When Al2Ga2TiO8 (C2/m, no. 12) is calculated with DFT-PBEsol (remark: doubtful), the directional harmonic mean hole mass ⟨1/m_h*⟩⁻¹ is 3.509 m₀.

When Ba2Sr2Bi2O (I4/mmm, no. 139) is calculated with vdW-DF3-opt1, the directional harmonic mean hole mass ⟨1/m_h*⟩⁻¹ is 0.200 m₀, the G_VRH is 22.24 GPa, the Hill-averaged Young's modulus is 56.09 GPa, the C11 is 81.72 GPa, the C12 is 16.40 GPa and the C13 is 23.73 GPa.

We ran HISS on Sr4CdHgAs4 (Cm) and found that its directional harmonic mean hole mass ⟨1/m_h*⟩⁻¹ is 0.286 m₀ and its maximum zone-centre phonon frequency ω_max of the modelled cell is 184.5 cm-1.

We ran DFT (LDA) on Rb2ZrCl2Br4 (C2/m, no. 12) (remark: doubtful) and found that its directional harmonic mean hole mass ⟨1/m_h*⟩⁻¹ is 1.822 m₀.

When Cd2BeSeTe2 (Imm2, no. 44) is calculated with DFT-PBEsol, the directional harmonic mean hole mass ⟨1/m_h*⟩⁻¹ is 0.193 m₀, the G_VRH is 18.62 GPa, the Hill-averaged Young's modulus is 49.69 GPa, the polycrystalline Poisson's ratio ν (Hill average) is 0.335 and the longitudinal acoustic velocity (polycrystalline average) is 3.635 km/s.

When Mg3ZnO2S2 (Pmm2, no. 25) is calculated with mBEEF, the directional harmonic mean hole mass ⟨1/m_h*⟩⁻¹ is 0.598 m₀.

When KIrS2 (R-3m, no. 166) is calculated with DFT-PBEsol, the directional harmonic mean hole mass ⟨1/m_h*⟩⁻¹ is 0.846 m₀, the G_VRH is 43.49 GPa, the Hill-averaged Young's modulus is 109.7 GPa, the C11 is 187.9 GPa and the C12 is 55.36 GPa.

We ran DFT-PBEsol on Cs4SiGeS6 (Cm, no. 8) (remark: doubtful) and found that its directional harmonic mean hole mass ⟨1/m_h*⟩⁻¹ is 1.817 m₀.

When RbRhTe2 (R3m) is calculated with DFT-r2SCAN (remark: doubtful), the directional harmonic mean hole mass ⟨1/m_h*⟩⁻¹ is 0.776 m₀.

When Ag2GeTe2S (Cmc21) is calculated with DFT-HSE06, the directional harmonic mean hole mass ⟨1/m_h*⟩⁻¹ is 0.784 m₀ and the E_mix (ref. Ag2GeS3 and Ag2GeTe3, both Cmc21) is 35.15 meV per atom.

When ScInO2 (P63/mmc) is calculated with HSE03 (remark: doubtful: the gap is so narrow that the bands may be inverted), the directional harmonic mean hole mass ⟨1/m_h*⟩⁻¹ is 0.259 m₀.

We ran BEEF-vdW on Al7P4As3 (R3, no. 146) and found that its directional harmonic mean hole mass ⟨1/m_h*⟩⁻¹ is 0.320 m₀.

We ran AK13 on ScGaAl2N4 (P2/m, no. 10) and found that its directional harmonic mean hole mass ⟨1/m_h*⟩⁻¹ is 0.596 m₀.

When RbCsAg4P2 (I-4m2, no. 119) is calculated with AM05, the directional harmonic mean hole mass ⟨1/m_h*⟩⁻¹ is 0.386 m₀.

When Po3SeS5 (P1) is calculated with HSE06+D3(BJ), the directional harmonic mean hole mass ⟨1/m_h*⟩⁻¹ is 0.237 m₀, the maximum zone-centre phonon frequency ω_max of the modelled cell is 457.8 cm-1 and the E_mix (ref. PoSe2 and PoS2, both C2/m) is 4.781 meV per atom.

We ran rMS-RPBEl on HgGaAlSe4 (I-4, no. 82) and found that its directional harmonic mean hole mass ⟨1/m_h*⟩⁻¹ is 0.417 m₀.